crystal  symmetry  case  theory  remark  result
CdZnS2  Pna21  -  r2SCAN  -  volume 22.3 Å3/atom
Sr2AgF6  Cmce  at 300 K  r2SCAN  -  frequency below which phonons contribute 50% of κ_L 40 1/cm; frequency below which phonons contribute 90% of κ_L 158 1/cm
FeCr(PO4)2  P21/m  -  r2SCAN+U and HSE06  -  ε_s 8.4
SnGe(PO4)2  C2/m  -  r2SCAN  has imaginary modes  wavenumber of the most imaginary phonon mode -85 1/cm; highest phonon frequency ω_max 1208 1/cm; frequency of the highest longitudinal optical (LO) mode at the Γ point 1202 1/cm
RbGeIO6  P312  -  r2SCAN  -  strongest infrared line wavenumber 535 1/cm; integrated intensity of the strongest infrared absorption band 2226 km/mol; sum of IR intensities 4453 km/mol; maximum polar-mode LO frequency ω_LO 746 1/cm
CaAl2SiN4  Pmn21  T = 600 K  r2SCAN  -  frequency below which phonons contribute 50% of κ_L 101 1/cm; frequency below which phonons contribute 90% of κ_L 354 1/cm
Ba4Zr3O10  I4/mmm  -  r2SCAN  -  phonon contribution to the Helmholtz free energy (T = 50 K) 50 meV atom⁻¹; phonon contribution to the Helmholtz free energy (T = 100 K) 47 meV atom⁻¹; phonon contribution to the Helmholtz free energy (T = 200 K) 33 meV atom⁻¹; phonon contribution to the Helmholtz free energy (T = 298 K) 9 meV atom⁻¹; phonon contribution to the Helmholtz free energy (T = 600 K) -101 meV atom⁻¹; phonon contribution to the Helmholtz free energy (T = 1000 K) -304 meV atom⁻¹
Ag6SeSF2  P1  holes  HSE06 + spin-orbit coupling  -  thermoelectric power (TEP) at 600 K with doping of 1e+18 per cubic centimetre 638 μV/K; thermoelectric power (TEP) at 600 K with doping of 1e+19 per cubic centimetre 440 μV/K; thermoelectric power (TEP) at 600 K with doping of 1e+20 per cubic centimetre 245 μV/K; thermoelectric power (TEP) at 600 K with doping of 1e+21 per cubic centimetre 74 μV/K
LiSr3As2H  Pnma  T = 300 K  r2SCAN  -  phonon frequency below which 50% of the heat is carried for a grain size of 100 nm 61 1/cm; phonon frequency below which 90% of the heat is carried for a grain size of 100 nm 119 1/cm
Sr4GeN4  P21/c  -  r2SCAN  without LO-TO splitting  highest Γ-point phonon frequency 627 1/cm
BaNbVO6  P3  -  r2SCAN  signs depend on the cell's orientation  bare electronic contribution to r51 0.67 pm/V; bare electronic contribution to r11 -0.83 pm/V; bare electronic contribution to r22 0.63 pm/V; bare electronic contribution to r13 0.46 pm/V; bare electronic contribution to r41 0.00 pm/V; bare electronic contribution to r33 -1.05 pm/V
Sr2Nb2O7  Cmc21  -  r2SCAN  -  maximum TSM electromechanical coupling k² 7.9 %; largest thin-film piezoelectric coefficient e_31,f 2.76 C/m2; largest piezoelectric energy harvesting (PEH) figure of merit 21.3 GPa